First-principles data

We ran LAK on r2SCAN geometries on an O atom (bonded to 4 Zn; 2.37 Å from the defect) at interstitial H (charge +1; as a hydroxyl; nearest metals Zn at 2.3 Å, Zn at 2.3 Å, Zn at 2.5 Å, Zn at 2.6 Å and Zn at 2.6 Å) in non-crystalline Ga-Zn oxide of metal composition Ga:Zn = 1:5 (remark: such values missed their lab check; a learned potential made the glass) and found that its ¹⁷O NMR quadrupolar coupling parameter C_Q is 2.71 MHz. We ran HSE06 ΔSCF on r2SCAN+rVV10 geometries on an S atom (in a molecule with no bond to the surface; bonded to 3 O and C) of intact adsorbed MeSO3H on amorphous HfO₂ surface with OH at an areal density of 6.7 nm⁻² (coverage 0.84 × 10¹⁴ cm⁻²) (remark: not checked against measurements; one small patch, and a learned potential made the glass; at best metastable, as a reacted form is lower) and found that its S 2p3/2 core-level shift (CLS) referenced to S with 3 O and one C as bonded neighbors in the free methanesulfonic acid molecule is -1.57 eV. We ran rev-vdW-DF2 on Al(iPr-amd)(C2H5) adsorbed on Al/Cu-terminated η2-CuAl(001) (axes b < c < a) (iPr-amd: N,N'-diisopropylacetamidinate) and found that its Bader net charge Q_ads is -1.04 e, its work function change upon adsorption at one adsorbate per 1.48 nm² is -0.62 eV and its highest-frequency harmonic mode of the adsorbate is 3043 1/cm. When Mg on Al's site next to Y on Al's site in alpha-Al2O3 [R-3c] (charge +1, spin 1, about C1 symmetry, nucleus: Mg with 5 O at 1.88 to 2.41 Å, part of the defect, 2.51 Å from the atom with the most spin) is calculated with DD-PBE0 on HSE06 geometries (remark: the isotropic part lacks core polarization), the ²⁵Mg isotropic hyperfine coupling constant is 2.41 MHz and the b(²⁵Mg) = (A∥ − a)/2 is -0.10 MHz. When the band of the bend of OH bonded to two Zr (the higher in wavenumber of 2 such; 3 modes per cell) at the reacting site after the step O-H* + SiMe3(NMe2) → O-SiMe3* + HNMe2 on hydroxylated monoclinic ZrO₂(001) (bridging OH density 7.5 nm⁻²) (supercell cross-section 1.1 nm²) is calculated with DFT-PBEsol (remark: such values missed their lab check in r2SCAN+rVV10; the product may have lower forms), the intensity-weighted average harmonic wavenumber is 1099 1/cm. When H2O adsorbed on Ir(111) precovered with 3.1 acac per nm² (1.61 nm² cell, acac: acetylacetonate) is calculated with rev-vdW-DF2 (remark: the layer rearranges into a lower form than its reference; the layer has a lower arrangement that the search missed; the search may have missed a lower arrangement of the layer), the d(O_ads–Ir_surf), shortest is 2.23 Å and the longest intra-adsorbate O-H bond length is 1.00 Å. When AlMe2(OiPr) adsorbed on θ-TaN(0001), with a full layer of NH in the places of the next N (1.12 intact molecules per nm²) is calculated with r2SCAN+rVV10 (remark: an idealized termination), the surface deformation energy is 0.90 eV, the E_def(adsorbate) is 1.02 eV, the adsorbate-surface interaction energy E_int at the adsorbed geometry is -3.17 eV and the ΔEc,nl on adsorption (nonlocal dispersion term) is -0.62 eV. When the formation of SiHI₂ and HBr from SiH₂I₂ and a free Br atom via gas-phase abstraction is calculated with ωB97M-V//ωB97X-D3(BJ), the Eckart tunnelling correction κ for the highest-energy TS at 100 °C is 1, the Eckart tunnelling correction κ for the highest-energy TS at 200 °C is 1, the Eckart tunnelling correction κ for the highest-energy TS at 300 °C is 1 and the Eckart tunnelling correction κ for the highest-energy TS at 400 °C is 1. We ran r2SCAN on r2SCAN+rVV10 geometries on 2H-WSe₂:Re (P63/mmc, 12.5% W-site substitution, [Re] = 2.0×10²¹ cm⁻³) (bulk van der Waals crystal, ordered neutral dopants, lattice fixed at undoped-host r2SCAN+rVV10 values, mm2 (C2v) site, without spin-orbit coupling) (remark: not checked against measurements; another form is close in energy, and other methods may prefer it; its carriers are neither clearly free nor bound) and found that its undoped-host energy of the conduction valley 0.25 of the way from K toward H, measured from the CBM is 0.255 eV, its depth of the valence valley at K below the valence band edge in the undoped host is 0.225 eV and its Δ(E_VBM − E_K) of the valence valley at K on doping is -0.106 eV. When O₂Si [No. 92] (tetragonal α-cristobalite, [110] tension, other five stress components relaxed) is calculated with DFT-r2SCAN (remark: the structure may change to another form before the highest stress; past the first instability in r2SCAN), the d(Si–O) of the most stretched bond at tensile strain ε = 22.5% is 1.633 Å, the d(Si–O) of the most stretched bond at tensile strain ε = 25% is 1.640 Å, the d(Si–O) of the most stretched bond at tensile strain ε = 27.5% is 1.649 Å, the d(Si–O) of the most stretched bond at tensile strain ε = 30% is 1.657 Å, the d(Si–O) of the most stretched bond at tensile strain ε = 32.5% is 1.666 Å and the d(Si–O) of the most stretched bond at tensile strain ε = 35% is 1.677 Å. We ran r2SCAN+rVV10 on the band of the umbrella of CH3 bonded to C (2 modes per cell) at the reacting site after the step AlMe2(OiPr) → AlMe(OiPr)* + Me* on Mo(110) (clean) (supercell cross-section 1.1 nm²) (remark: such values missed their lab check in r2SCAN+rVV10; the product may have lower forms) and found that its lowest harmonic frequency in the band is 1376 1/cm and its harmonic wavenumber of the highest mode in the band is 1393 1/cm. When the reaction HCl* → Cl* + H* on Si/Ti-terminated Ti5Si3(0001) is calculated with r2SCAN+rVV10//rev-vdW-DF2 (remark: not checked against measurements; run without spin, with rev-vdW-DF2's change with spin added; the program warned about an electronic state), the reaction energy relative to isolated adsorbed species, without coadsorbate interactions is -3.88 eV. When an H atom (neighbours Ga at 1.56 Å (which has 3 O), Zn at 1.96 Å (4 O), Zn at 2.07 Å (5 O); nearest O at 2.53 and 2.56 Å) at an O vacancy holding two H (charge +2; as one H on metal and a hydroxyl; the missing O was bonded to 2 Ga and 2 Zn; nearest metals Zn at 1.5 Å, Ga at 1.9 Å, Zn at 2.2 Å, Ga at 2.3 Å and Ga at 3.3 Å) in amorphous In-Ga-Zn-O (In:Ga:Zn = 1:3:2) is calculated with LAK on r2SCAN geometries (remark: such values missed their lab check, which had only other elements; a learned potential made the glass), the ²H quadrupole coupling C_Q (eQV_zz/h) is 0.084 MHz and the electric field gradient asymmetry parameter is 0.29. When a strontium-on-hafnium substitution in ordered Hf₀.₅Zr₀.₅O₂ [No. 7] (μ_tot(q = +1) = 1 μB, μ_tot(q = 0) = 0 μB) is calculated with DD-r2SCAN (remark: the same atoms are lower as another defect; such values missed their lab check), the effective phonon energy ħΩ in charge state +1, along the +1/0 configuration coordinate is 33 meV, the energy released on relaxing charge state 0 from the equilibrium geometry of charge state +1 to its own is 1.47 eV, the mean number of phonons emitted (Huang–Rhys factor) on relaxing in charge state 0 from the charge +1 geometry is 38, the effective phonon energy ħΩ in charge state 0, along the +1/0 configuration coordinate is 34 meV and the emission FWHM at 0 K for electron capture in charge state +1 is 0.60 eV. We ran r2SCAN+rVV10 on Re_2 on clean Ge(100)-p(2×2) with buckled dimers (best structure found, including reacted configurations) (remark: this method missed its lab check; an atom lies within the surface; the lowest form lies wholly beneath the top layer; it reacts with the surface, and a lower structure may well be missing) and found that its energy gain per atom on clustering of isolated adatoms (positive if clustering is favourable) is -0.05 eV, its formation energy per atom relative to the bulk metal is 1.70 eV and its binding energy per atom relative to free atoms (positive = bound) is 6.26 eV. We ran ωB97M-V//ωB97X-D3(BJ) on the reactant complex of the gas-phase oxidative addition Rh(MeCp) + CH3CH2I → Rh(C2H5)(MeCp)I (triplet) (remark: not checked against measurements) and found that its H(298 K) − ΣH(free reactants, 298 K) is -88.5 kJ/mol. When Fe on Ga's site next to Li on Ga's site in wurtzite GaN [P63mc] (in its lowest form at each charge) is calculated with DFT-HSE06 (remark: the spin is unsure; not checked against measurements), the hydrostatic strain-induced shift in formation energy for charge state q = 0 at ΔV/V = -1.5% is 43 meV, the hydrostatic strain-induced shift in formation energy for charge state q = 0 at ΔV/V = +1.5% is -56 meV, the change in defect formation energy at -2% biaxial strain in the (001) plane for charge state 0 is 61 meV, the change in defect formation energy at +2% biaxial strain in the (001) plane for charge state 0 is -205 meV, the change in defect formation energy at -1% strain under uniaxial stress along [100] for charge state 0, most favorable orientation is 11 meV and the change in defect formation energy at +1% strain under uniaxial stress along [100] for charge state 0, most favorable orientation is -39 meV. When a Zn atom (neighbours O at 1.94, 2.01 and 2.03 Å; H at 1.55 Å; nearest metal In at 2.91 Å; 1.55 Å from the defect) at interstitial H (charge -1; as H on metal; nearest metals Zn at 1.5 Å, Zn at 1.8 Å, Zn at 1.9 Å, Zn at 2.9 Å and Zn at 3.4 Å) in amorphous In-Ga-Zn oxide (In:Ga:Zn = 2:1:3) is calculated with HSE06 on r2SCAN geometries (remark: such values missed their lab check; a learned potential made the glass; usually not the lowest form at this charge; includes a lasting rearrangement of the glass), the ⁶⁷Zn quadrupolar coupling constant C_Q is 21.8 MHz and the electric field gradient asymmetry parameter is 0.77. We ran DFT-HSE06 on a phosphorus-on-oxygen substitution in wurtzite OZn [No. 186] (μ_tot(q = +4) = 1 μB, μ_tot(q = +3) = 0 μB) (remark: it has rearranged away from the named sites; one charge is never the lowest (negative U); the same atoms are lower as another defect; an unsure charge correction; such values missed their lab check) and found that its energy released on relaxing charge state +4 from the equilibrium geometry of charge state +3 to its own is 1.05 eV and its energy released on relaxing charge state +3 from the equilibrium geometry of charge state +4 to its own is 1.12 eV. We ran DFT-HSE06 on a silicon-on-indium substitution adjacent to a vacancy on the phosphorus sublattice in zincblende InP [No. 216] (charge +1, spin 1/2, about Cs symmetry, nucleus: Si with 3 P at 2.28 Å, part of the defect and with the most spin) (remark: the isotropic part lacks core polarization) and found that its ²⁹Si isotropic hf coupling (Axx + Ayy + Azz)/3 is -499 MHz and its anisotropic ²⁹Si hyperfine constant b (A∥ = a + 2b) is -53.2 MHz. We ran DFT-r2SCAN on a Si vacancy near the interface of pseudomorphic Ge on Si(001) (3.4 Å into the Si from interface 1, at a site bonded to 4 Si) (remark: one site in one model; a nearby site is lower; a lower state of another sort isn't counted; the defect moves or rebonds away from this site; the same calculation in HSE06 missed its lab check) and found that its U_eff (q = 0) is 0.29 eV and its U_eff (q = -1) is 0.03 eV. When interstitial Na near the interface of Si4O5N2 on Si(001) (1.4 Å into the amorphous Si4O5N2 from interface 2, bonded to 6 O at charge +1, Fermi level at the VBM of Si, against bcc Na) is calculated with DFT-HSE06 (remark: one site in one model; a hybrid's energy for a metal is a doubtful reference; not checked against measurements), the E_form(q = +1) is -0.91 eV. When H split-off from the Ru(C₆H₆)(chd) adsorbate, leaving Ru(cyclo[CCHCHCHCHCH])(chd)* and H*, on Ru(0001) precoated with 7.5 CO per square nanometre (1.59 nm² cell, chd: 1,3-cyclohexadiene) is calculated with harmonic transition-state theory on RPBE//rev-vdW-DF2 (remark: the reactant is unbound in this method, so this means little), the log10 of the forward rate constant in s⁻¹ at 200 °C is 8.4, the log10 of the forward rate constant in s⁻¹ at 300 °C is 9.3 and the log10 of the forward rate constant in s⁻¹ at 400 °C is 10.0. We ran r2SCAN+rVV10//rev-vdW-DF2 on *Ni(C₂H₅)Cl → *NiCl + *C₂H₅ on the Al-terminated (100) facet of NiAl (remark: this method puts whole depositions too far uphill) and found that its reaction energy relative to isolated adsorbed species, without coadsorbate interactions is -0.04 eV.